r2SCAN on r2SCAN+rVV10 geometries run on bare Ru(0001), C atom (bonded to H, 2 C and Mo; C-C 1.39 to 1.42 Å, C-Mo 2.40 Å; one of 5 alike) of intact adsorbed Mo(C6H6)2, coverage 0.99 per nm² (remark: partly dissociated, with a bond stretched by over 18%; at best metastable, as a reacted form is lower) finished: Bader effective charge of carbon in the ground state = -0.09 e, range of initial-state C 1s core-level shifts among like atoms (max − min) = 0.28 eV
RPBE//rev-vdW-DF2 run on the reaction CH3CH2CH2CH2* → CH3CH2CHCH2* + H* on Rh(100) finished: energy barrier for the surface reaction from the adsorbed initial state = 0.26 eV
r2SCAN on r2SCAN+rVV10 geometries run on TiO2(001) (anatase, hydroxylated, terminal OH at 4.7 nm⁻²), F atom (bonded to Ti of the surface; one of 2 alike) of reacted XeF2 (split into Xe (with no bond to the surface) and 2 × F (on Ti)), coverage 0.78 per nm² (remark: the real surface's full reconstruction is left out; other products may be lower) finished: Bader effective charge of fluorine in the ground state = -0.62 e, QTAIM charge of F in the presence of the core hole, including the hole's charge = 0.04 e, ΔN_Bader of the adsorbate (core-hole state minus ground state, overestimates charge transfer) = 0.32, range of initial-state F 1s core-level shifts among like atoms (max − min) = 0.16 eV
r2SCAN (VASP) run on hexagonal cadmium selenide CdSe (P6_3mc), O replacing Se at the I2 fault, (0001) plane,, charge 0 finished: relaxation volume Ω_rel in the bulk-like region distant from the fault = -33.1 Å³
LAK on r2SCAN geometries run on a-InGaO (In:Ga = 1:5), O atom (bonded to 1 In and 2 Ga; 3.48 Å from the defect) at interstitial H (charge +1; as a hydroxyl; nearest metals Ga at 2.5 Å, Ga at 2.6 Å, In at 2.8 Å, Ga at 2.8 Å and In at 2.9 Å) (remark: such values missed their lab check; a learned potential made the glass) finished: ¹⁷O QCC (C_Q) = 4.50 MHz
HSE06//r2SCAN+rVV10 run on GaN(10-10), with one OH on each top Ga and one H on each top N, after adsorbing 6.1 HF per nm², 0.99 nm² cell (remark: a rebuilt layer, which a real surface needn't reach) finished: valence band maximum of the slab's upper half relative to vacuum = -6.56 eV, lowest empty level of the top half of the slab, measured from vacuum = -2.77 eV
DD-r2SCAN run on monoclinic HfO2, defect pair of a silicon-on-hafnium substitution and a tungsten-on-hafnium substitution (Si_{Hf}–W_{Hf}), net spin 1 μB at charge +1 and 2 μB at charge 0, in a metastable form at charge +1 (remark: such values missed their lab check) finished: structural relaxation energy of the q = +1 state from the atomic positions of the q = 0 state = 0.94 eV, Huang–Rhys factor S for relaxation in charge state +1 from the geometry of charge state 0 = 18, effective vibrational quantum ħΩ at charge +1 along the generalized coordinate Q between charge states +1 and 0 = 45 meV, structural relaxation energy of the q = 0 state from the atomic positions of the q = +1 state = 0.97 eV, Huang–Rhys factor S for relaxation in charge state 0 from the geometry of charge state +1 = 19, effective vibrational quantum ħΩ at charge 0 along the generalized coordinate Q between charge states +1 and 0 = 44 meV
r2SCAN + T-matrix and Boltzmann transport run on rhombohedral zinc indium gallium oxide ZnInGaO4 (R3m), yttrium-on-indium substitution (Y_{In}), ordered model, neutral, 1e20 defects/cm³ (remark: this method missed its lab check; the real, disordered material conducts heat much less well) finished: c-axis lattice thermal conductivity κL at 300 K = 17.0 W/mK